We ran GGA-PBEsol on Au1 Pd1 Pt1 Zn1 (space group P4/mmm, tetragonal) ((2+2) SL) and found that its D(E) averaged from about 0.4 eV below to about 0.4 eV above E_F is 0.643 states/eV per atom. We ran GGA-PBEsol on As1 Cd1 Fr1 (space group P-6m2, hexagonal) and found that its D(E) averaged from about 0.4 eV below to about 0.4 eV above E_F is 0.114 states/eV per atom, its isotropic shear modulus μ (Hill approximation) is 15.73 GPa, its isotropic Young's modulus in the Voigt–Reuss–Hill (VRH) scheme is 39.68 GPa, its C11 is 69.38 GPa, its C12 is 29.97 GPa and its C13 is 8.22 GPa. When B1 C1 Cr4 (space group P4/mbm, tetragonal) ((2+2) SL) is calculated with r²SCAN, the D(E) averaged from about 0.4 eV below to about 0.4 eV above E_F is 0.776 states/eV per atom. We ran r²SCAN on Ge2 La2 Ti1 Zr1 (space group P-4m2, tetragonal) and found that its D(E) averaged from about 0.4 eV below to about 0.4 eV above E_F is 1.159 states/eV per atom. When B3 Mo1 V1 (space group Amm2, orthorhombic) ((1+1) SL) is calculated with r²SCAN+SOC, the D(E) averaged from about 0.4 eV below to about 0.4 eV above E_F is 0.372 states/eV per atom. When RhAuCd2In2 (space group P4mm) (1 + 1 superlattice) is calculated with HSE, the D(E) averaged from about 0.4 eV below to about 0.4 eV above E_F is 0.424 states/eV per atom. We ran HSE on La1 P1 Pd2 Sb1 (space group P4/nmm, tetragonal) and found that its D(E) averaged from about 0.4 eV below to about 0.4 eV above E_F is 0.281 states/eV per atom. We ran GGA-PBEsol on Au1 In1 (space group P6_3/mmc, hexagonal) and found that its D(E) averaged from about 0.4 eV below to about 0.4 eV above E_F is 0.427 states/eV per atom, its isotropic shear modulus μ (Hill approximation) is 11.85 GPa, its isotropic Young's modulus in the Voigt–Reuss–Hill (VRH) scheme is 34.06 GPa, its C11 is 91.52 GPa, its C12 is 88.01 GPa and its C13 is 81.25 GPa.